GGA-PBEsol predicts that Ga substituting for Zn (site 1 of 3) in Mg3Zn3S5Se in P3m1 (1 in 12) (remark: doubtful: the moment doesn't fit the electron count, so bands are partly filled on this k-mesh) has a net spin magnetization integrated over the cell of 0.757 Bohr magnetons and a maximum local spin moment of 0.143 Bohr magnetons.
GGA-PBEsol predicts that C(i) (q = 0) in L12 MnNi3 (periodic cell with 32 atoms) has a net spin magnetization integrated over the cell of 36.08 Bohr magnetons and a maximum local spin moment of 3.069 Bohr magnetons.
PW91 gives Lu(Sr) in cubic SrTiO3 (25% Lu doping) (remark: doubtful) a net spin magnetization integrated over the cell of 0.000 Bohr magnetons and a maximum local spin moment of 0.000 Bohr magnetons.
r2SCAN+D3(BJ) gives Al(Sn) in SnPtS2Se2 in P3m1 (1 of 4 replaced) (remark: doubtful) a net spin magnetization integrated over the cell of 0.225 Bohr magnetons and a maximum local spin moment of 0.019 Bohr magnetons.
DFT-LDA gives Ga(Si) in Zn2SiO4 phase II (1 of 4 replaced) (remark: doubtful) a net spin magnetization integrated over the cell of 1 Bohr magnetons.
GGA-PBE predicts that H(i) (q = 0) in MgO in Pm-3n (periodic cell with 24 atoms) (remark: doubtful) has a net spin magnetization integrated over the cell of 0.156 Bohr magnetons and a maximum local spin moment of 0.004 Bohr magnetons.
PBE+D4 predicts that V(In) (q = 0) in InP (periodic cell with 32 atoms) (remark: doubtful: the moment doesn't fit the electron count, so bands are partly filled on this k-mesh) has a net spin magnetization integrated over the cell of 1.889 Bohr magnetons and a maximum local spin moment of 0.332 Bohr magnetons.
PBE+D3(BJ) gives Ga(W) (site 3 of 4) in W4S7Se in Pm (12.5% Ga doping) (remark: doubtful) a net spin magnetization integrated over the cell of 0.089 Bohr magnetons and a maximum local spin moment of 0.015 Bohr magnetons.
DFT-LDA gives Cl(Se) in 2H-WSe2 in P63/mmc (1 of 16 replaced) (remark: doubtful: the cell may not be fully relaxed) a net spin magnetization integrated over the cell of 0.001 Bohr magnetons and a maximum local spin moment of 0.000 Bohr magnetons.
GGA-PBEsol predicts that C(N) (site 2 of 2) in phenacite-type Ge3N4 (12.5% C doping) (remark: doubtful) has a net spin magnetization integrated over the cell of 0.111 Bohr magnetons and a maximum local spin moment of 0.058 Bohr magnetons.
DFT-LDA gives Zn(Te) (q = 0) in ZnTe (periodic cell with 32 atoms) (remark: doubtful: a missing or small moment may come from starting with too little spin, or none) a net spin magnetization integrated over the cell of 0.000 Bohr magnetons and a maximum local spin moment of 0.000 Bohr magnetons.
PW91 gives V(Zn) (q = 0) (4-fold site) in Zn2Sn3O8 in P63mc (periodic cell with 26 atoms) a net spin magnetization integrated over the cell of 1.998 Bohr magnetons and a maximum local spin moment of 0.264 Bohr magnetons.
r²SCAN gives Cu(i) (q = 0) in La2Y2Lu2O9 in P3m1 (periodic cell with 45 atoms) (remark: doubtful) a net spin magnetization integrated over the cell of 1 Bohr magnetons.
GGA-PBE predicts that Br substituting for S in S in P3121 (1 in 27) has a net spin magnetization integrated over the cell of 1 Bohr magnetons and a maximum local spin moment of 0.138 Bohr magnetons.
PBEsol+D3(BJ) predicts that Ga substituting for Si in Mg2GeSiN4 in Pc (1 in 4) has a net spin magnetization integrated over the cell of 0.990 Bohr magnetons and a maximum local spin moment of 0.181 Bohr magnetons.
GGA-PBE predicts that N(O) (site 2 of 6) in Mg3CdZn2O6 in P3m1 (16.7% N doping) (remark: doubtful: the moment doesn't fit the electron count, so bands are partly filled on this k-mesh) has a net spin magnetization integrated over the cell of 0.780 Bohr magnetons and a maximum local spin moment of 0.454 Bohr magnetons.